r2SCAN+rVV10 run on orthorhombic NaSiB₆ (No. 63) finished: density = 2.56 g/cm³, energy above competing phases = 65 meV/atom, cohesive energy = 5.51 eV/atom
rev-vdW-DF2 run on orthorhombic YSnGe (No. 63) finished: density = 6.59 g/cm³, energy above competing phases = -13 meV/atom, states at Fermi level = 0.43 per eV per atom
r2SCAN run on monoclinic Pd₈Pt₂Ga (No. 12) finished: formation energy = -0.20 eV per atom
optB86b-vdW run on rhombohedral Ag₃BiO₃ (No. 161) finished: density = 8.24 g/cm³, energy above competing phases = 80 meV/atom
r2SCAN run on tetragonal K₂Au₂Zn (No. 139) finished: ratio of the second-greatest to the greatest of the three principal plasma energies = 0.40, share of sunlight that a flat surface absorbs = 43 %, transmittance of daylight through a film 10 nm thick = 91 %, plasmonic quality −ε1/ε2 at 633 nm = 5.23, reflectance at 633 nm = 33 %, contrast of the reflectance between polarisations at 633 nm = 94 points
Boltzmann equation in PET-MAD, on a structure that the potential relaxed and DFT didn't run on monoclinic CuZnPt₂O₄ (No. 10), temperature: 300 finished: mean lattice thermal conductivity at 300 K by the Boltzmann equation in a learned potential = 13.81 W/(m K), lattice thermal conductivity in its best direction at 300 K by the Boltzmann equation in a learned potential = 15.95 W/(m K), lattice thermal conductivity in its worst direction at 300 K by the Boltzmann equation in a learned potential = 10.14 W/(m K), ratio of the best direction's lattice thermal conductivity to the worst's at 300 K by the Boltzmann equation in a learned potential = 1.57, mean lattice thermal conductivity with one isotope of each element at 300 K by the Boltzmann equation in a learned potential = 14.00 W/(m K), mean width of the phonons, as a share of their frequency, at 300 K by the Boltzmann equation in a learned potential = 1.77 %
strained cells' stresses (r2SCAN) run on BaLa2ZnTe5 (I4/mcm), temperature: 900, bands: hse06, carriers: electrons, doping: 19 finished: longitudinal modulus, as AMSET was given it = 65 GPa
r2SCAN+DMFT at 600 K, paramagnetic run on rhombohedral MoBO₃ (No. 167), double counting: following, kelvin: 600 finished: paramagnet's gap by DMFT = 2.3 eV, paramagnet's largest lasting local moment along one axis by DMFT = 2.85 μB, largest instantaneous local moment along one axis by DMFT = 3.00 μB